Formula & Symmetry & Method & Elastic constant C11 [GPa] & Elastic constant C12 [GPa] & Elastic constant C13 [GPa] & Elastic constant C22 [GPa] & Elastic constant C23 [GPa] & Elastic constant C33 [GPa] \\
\hline
monoclinic Ca8Ag2Ga & C2/m, no. 12 & r2SCAN & 40.5 & 16.5 & 17.8 & 44.9 & 19.6 & 43.5 \\